Computed values

GdRhI (P$\bar{3}$m1) was studied in r²SCAN+rVV10, where its magnetic moment equals 0.00 μ_B/atom.
Ca2Au6Ge (P-3m1) was studied in r²SCAN, where its imaginary part of the dielectric constant due to interband transitions at 3 eV equals 6.8 and its imaginary part of the dielectric constant due to interband transitions at 5 eV equals 5.5.